Crystal & Space group & Case & Theory & Remark & γ$_{surf}$ [J m-2] \\
\hline
ScHf4MoTc2O & P4/mmm & (001) surface & r2SCAN & - & 1.35 \\
Rh$_2$MnSc (110) & P4/mmm & - & r2SCAN & - & 1.85 \\
Cs$_2$Hf$_3$Ge$_3$WO$_{16}$ (001) & Cm & - & r2SCAN & may be polar & 0.67 \\
PdSeS (100) & Pca2$_1$ & - & r²SCAN+rVV10 & - & 0.23 \\
PbGeTe$_2$ (01$\bar{1}$8) & R3m & - & r²SCAN+rVV10 & may be polar & 0.41 \\
Hf$_2$CN (10$\bar{1}$4) & R$\bar{3}$m & - & r2SCAN & - & 1.74 \\
Zn$_7$Cu$_{11}$Pd$_2$ (116) & I4/mmm & - & r2SCAN & - & 1.48 \\
SrBrF$_5$ (110) & P$\bar{1}$ & - & r2SCAN & - & 0.24 \\
Sc$_5$As$_4$S (105) & Immm & - & r2SCAN & - & 0.70 \\
alpha-TiO & C2/m & (20-1) surface & r2SCAN & - & 1.39 \\
HgInPb3Bi & P-6 & (0001) surface & LDA & - & 0.45 \\
BiMg$_2$KSe (102) & P2$_1$/c & - & r²SCAN+rVV10 & - & 0.50 \\